First-principles data

When Ge3TeSe2 (P3m1) (wavelength: 589) is calculated with HSE06 with independent particles, at long wavelengths, the static refractive index (HSE06, independent-particle approximation) is 4.64 and the long-wavelength birefringence in the independent-particle approximation with HSE06 bands is 0.367.
When Ga<sub>4</sub>CdP<sub>4</sub>S (R3m, No. 160) (wavelength: 589) is calculated with HSE06 with independent particles, at long wavelengths, the static refractive index (HSE06, independent-particle approximation) is 2.77 and the long-wavelength birefringence in the independent-particle approximation with HSE06 bands is 0.006.
We ran HSE06 with independent particles, at long wavelengths on Si<sub>2</sub>BP (I-42d, No. 122) (wavelength: 213) and found that its static refractive index (HSE06, independent-particle approximation) is 3.02 and its long-wavelength birefringence in the independent-particle approximation with HSE06 bands is 0.068.
When WMg<sub>3</sub>N<sub>4</sub> (Pmn2<sub>1</sub>, No. 31) (wavelength: 589) is calculated with HSE06 with independent particles, at long wavelengths, the static refractive index (HSE06, independent-particle approximation) is 2.16 and the long-wavelength birefringence in the independent-particle approximation with HSE06 bands is 0.028.